DFT results

Task: estimate the B3LYP-D4/C-PCM result for the second intermediate in the aqueous cleavage of the Si-Si bond of SiF3-SiH3 (a cluster model of silicon) by F⁻ (3 further explicit waters, etchant at 1 mol/L, associative path; at this point: adduct).
Answer: Si–Si distance to the leaving group 2.376 angstrom, interatomic distance between Si and O in the new bond 1.958 angstrom and angle between the newly formed bond and the leaving-group bond 179 degrees

Task: estimate the r2SCAN result for an O atom (bonded to 1 In and 3 Zn at 1.92 to 2.14 Å) in amorphous InZnO_x (In/Zn = 1/3) (pristine structure from quench run 2) (remark: such values missed their lab check; a learned potential made the glass).
Answer: C_Q (e²qQ/h) of ¹⁷O -2.31 MHz and EFG asymmetry parameter η 0.24

Q: What does transition-state theory on optB88-vdW//r2SCAN+rVV10 give for H2 adsorbed on a full inhibitor layer of acetic acid (bound by AcOH + OH* → C2H3O2* + H2O; 4.1 per nm²) on amorphous TiO2 with 4.1 OH per nm² (1.46 nm² cell) (remark: r2SCAN+rVV10 missed its lab check on layers' densities and losses; one patch of a glass that a learned potential made)?
A: The 150 °C rate constant for desorption as the intact molecule, as log10(k/s⁻¹) is 12.7, the 250 °C rate constant for desorption as the intact molecule, as log10(k/s⁻¹) is 12.8, the 350 °C rate constant for desorption as the intact molecule, as log10(k/s⁻¹) is 12.8 and the 450 °C rate constant for desorption as the intact molecule, as log10(k/s⁻¹) is 12.8.

Q: What does PBEsol on HSE06 geometries give for the Zn-Sb pair (ZnSi–SbSi) in elemental silicon (Si) (charge 0, spin 1/2, about Cs symmetry, nucleus: Sb with 3 Si at 2.54 Å and 1 Zn at 2.57 Å, part of the defect, 3.91 Å from the atom with the most spin) (remark: probably depends on the cell's size)?
A: The electric quadrupole coupling eQV_zz/h of the antimony-121 nucleus is 264 MHz and the ∫(ρ↑ − ρ↓) dV over the atom's Voronoi cell is 0.007 electrons.

Task: estimate the r2SCAN+rVV10 result for a shorted capacitor of polar (Pca21) Hf0.5Zr0.5O2 (001) between Mo(110) electrodes (8 cation planes thick, ordered alloy, bcc Mo strained to fit the film, abrupt single-domain model, polarization counted from cubic fluorite, with 1/2 F added for each outermost cation at its top interface, polarized toward the top interface, planes counted from the interface that the polarization points away from) (remark: not checked against measurements).
Answer: electronic density of states D(E_F) in cation layer 1 0.092 per eV per cation, electronic density of states D(E_F) in cation layer 2 0.0050 per eV per cation, electronic density of states D(E_F) in cation layer 3 0.00027 per eV per cation, electronic density of states D(E_F) in cation layer 4 2.3e-05 per eV per cation, electronic density of states D(E_F) in cation layer 5 3e-05 per eV per cation and electronic density of states D(E_F) in cation layer 6 0.00036 per eV per cation

Task: estimate the HSE06 on r2SCAN geometries result for a Ga atom (neighbours O at 1.85, 1.89, 2.01 and 2.16 Å; nearest metal In at 3.00 Å; 1.78 Å from the defect) with the most spin in its sphere at an O vacancy (charge +1; the missing O was bonded to 1 In, 1 Ga and 1 Zn; nearest metals Ga at 1.8 Å, In at 2.3 Å, Zn at 2.6 Å, Ga at 3.4 Å and Zn at 3.5 Å) in amorphous In-Ga-Zn-O (In:Ga:Zn = 2:1:1) (remark: a learned potential made the glass; it may ionize in a larger cell; this form is never the stable one in HSE06).
Answer: s-projected atomic spin population (PAW sphere) 0.097 electrons, p-projected spin density integrated over the atomic PAW sphere 0.083 electrons and local d spin magnetization in the PAW sphere 0.005 electrons

Task: estimate the optB88-vdW//rev-vdW-DF2 result for the reaction cyclo[CH(O)CHCHCHCHCH]* → cyclo[CCHCH(O)CHCHCH]* + H* on Mo(321) (remark: the same calculation in rev-vdW-DF2 missed its lab check).
Answer: E_a from the adsorbed reactant 1.24 eV

Q: What does DD-PBE0 on HSE06 geometries give for Ta at an interstitial site (Ta_i) in 4H-carborundum (4H polytype, charge 0, spin 1/2, about C3v symmetry, nucleus: Si with 4 C at 1.87 to 1.89 Å, 3.68 Å from the atom with the most spin, mean of 3 alike) (remark: the isotropic part lacks core polarization)?
A: The A_iso(²⁹Si) is -8.64 MHz and the ²⁹Si anisotropic hyperfine parameter b (with A∥ = a + 2b) is -0.92 MHz.

Task: estimate the a collision-limit estimate on PBE0-D3(BJ) result for the gas-phase reaction Pd(MeCp)(allyl) → Pd(allyl) + MeCp (remark: not checked against measurements).
Answer: log10 k_∞ (s⁻¹), upper bound, 200 °C -12.1, log10 k_∞ (s⁻¹), upper bound, 300 °C -6.4 and log10 k_∞ (s⁻¹), upper bound, 400 °C -2.4

Task: estimate the RPBE ΔSCF on r2SCAN+rVV10 geometries result for an O atom (in C8H10O2Ru; bonded to C, and to Ti of the surface; O-C 1.19 Å, O-surface Ti 2.24 Å) of the adsorbed product of the step Ru(dmbd)(CO)3 → Ru(dmbd)(CO)2* + CO* (dmbd = 2,3-dimethylbutadiene) on clean (100) surface of TiN (surface concentration Γ = 0.86 nm⁻²) (remark: not checked against measurements; the product may have lower forms).
Answer: O 1s core-level shift relative to O bonded to C in gas-phase Ru(dmbd)(CO)3, with the work function of the adsorbate-free surface added -3.53 eV

Task: estimate the r2SCAN with semicore states result for an O atom (bonded to 3 In and 1 Zn at 2.02 to 2.17 Å) in amorphous In-Ga-Zn-O (In:Ga:Zn = 1:1:2) (pristine structure from quench run 2) (remark: such values missed their lab check; a learned potential made the glass).
Answer: C_Q (e²qQ/h) of ¹⁷O -1.01 MHz

Task: estimate the rev-vdW-DF2 result for CH3CH2CH3/HfN(100) with mixed Hf/N termination (remark: this method missed its lab check on binding energies; the program warned about an electronic state).
Answer: harmonic-oscillator adsorption free energy at 10 Pa, 200 °C 0.73 eV, harmonic-oscillator adsorption free energy at 10 Pa, 300 °C 0.95 eV and harmonic-oscillator adsorption free energy at 10 Pa, 400 °C 1.17 eV